Calculated properties

Calculations on NpPa2K2Se6 (C2/m, No. 12) with r2SCAN+rVV10 yield a hole mass (along b) of 6.2 m_e and a hole mass (at 6° from a) of 19 m_e.

Calculations on C15H18ClNO (P21, No. 4) with r2SCAN+rVV10 yield a hole mass (along b) of 9.1 m_e, a hole mass (at 7° from a) of 9.5 m_e and a hole mass (at 7° from the normal to the ab plane) of 36 m_e.

Calculations on Pa2LiRb2Se6 (C2/m, No. 12) with r2SCAN+rVV10 yield a hole mass (along b) of 22 m_e.

With DFT (r2SCAN), we obtain for Pt2NaSe3 (P63mc, No. 186) a hole mass (in the ab plane) of 1.9 m_e and a hole mass (along c) of 8.8 m_e.

With r2SCAN+rVV10, we obtain for AgTlTe (Pnma, No. 62) a hole mass (along c) of 0.43 m_e, a hole mass (along b) of 0.66 m_e and a hole mass (along a) of 1.0 m_e.

With r2SCAN+U+rVV10, we obtain for MnCu2RbCl8 (P-1, No. 2) a hole mass (at 4° from [101]) of 1.5 m_e, a hole mass (at 18° from [10−1]) of 16 m_e and a hole mass (at 3° from the normal to the ac plane) of 36 m_e.

With r2SCAN+U, we obtain for InWOF2 (P4/mmm) a hole mass (in the ab plane) of 2.9 m_e and a hole mass (along c) of 1.2 m_e.

Calculations on Na3HfV2Se6 (C2/m) with DFT (r2SCAN) yield a hole mass (along b) of 1.8 m_e, a hole mass (at 9° from a) of 2.3 m_e and a hole mass (at 9° from the normal to the ab plane) of 7.5 m_e.

Calculations on C11H7N (P21, No. 4) with r2SCAN+rVV10 yield a hole mass (at 2° from the normal to the bc plane) of 1.4 m_e and a hole mass (at 2° from c) of 3.7 m_e.

With DFT (r2SCAN), we obtain for Zn2BO4H (P21, No. 4) a hole mass (along b) of 1.3 m_e and a hole mass (along [101]) of 2.2 m_e.

With DFT (r2SCAN), we obtain for hexagonal TbO3H3 (P63/m, No. 176) a hole mass (in the ab plane) of 2.3 m_e and a hole mass (along c) of 0.66 m_e.

With r2SCAN+U, we obtain for Re2NiSr4O12 (R-3m, No. 166) a hole mass (in the ab plane) of 2.0 m_e and a hole mass (along c) of 48 m_e.

Calculations on Li2(NH3BH3)(BH4)2 (Pnma) with DFT (r2SCAN) yield a hole mass (along b) of 1.6 m_e, a hole mass (along a) of 6.0 m_e and a hole mass (along c) of 11 m_e.

Calculations on VAgP2O7 (P21/c, No. 14) with r2SCAN+U yield a hole mass (along b) of 7.0 m_e, a hole mass (at 15° from the normal to the bc plane) of 7.5 m_e and a hole mass (at 15° from c) of 14 m_e.

Calculations on Au2SrP4 (Fddd, No. 70) with DFT (r2SCAN) yield a hole mass (along a) of 0.16 m_e and a hole mass (along b) of 0.26 m_e.

Calculations on Ca4CmO(BO3)3 (Cm, No. 8) with DFT (r2SCAN) yield a hole mass (along c) of 9.1 m_e.

Calculations on Mo2ScAgO8 (P-3m1, No. 164) with DFT (r2SCAN) yield a hole mass (along c) of 22 m_e.

Calculations on LaAsP4 (P21/m, No. 11) with DFT (r2SCAN) yield a hole mass (at 14° from a) of 0.48 m_e, a hole mass (at 14° from the normal to the ab plane) of 2.4 m_e and a hole mass (along b) of 2.8 m_e.

Calculations on CuCs2Br7 (I4/mmm, No. 139) with r2SCAN+rVV10 yield a hole mass (in the ab plane) of 1.1 m_e and a hole mass (along c) of 14 m_e.

With DFT (r2SCAN), we obtain for La2(HPO3)3·H2O (C2/c, No. 15) a hole mass (along b) of 11 m_e.

With DFT (r2SCAN), we obtain for RhLa4LiO8 (Cmmm, No. 65) a hole mass (along b) of 13 m_e and a hole mass (along a) of 27 m_e.

Calculations on C7H6BNO2 (P21/c) with r2SCAN+rVV10 yield a hole mass (along a) of 0.85 m_e and a hole mass (along c) of 35 m_e.

With r2SCAN+rVV10, we obtain for KAgS2 (C2/c) a hole mass (at 7° from c) of 0.61 m_e, a hole mass (along b) of 0.83 m_e and a hole mass (at 7° from the normal to the bc plane) of 1.4 m_e.

With r2SCAN+U, we obtain for TaMnO4 (P-1, No. 2) a hole mass (at 10° from [101]) of 1.6 m_e, a hole mass (at 20° from the normal to the ac plane) of 4.4 m_e and a hole mass (at 26° from [1−1−1]) of 15 m_e.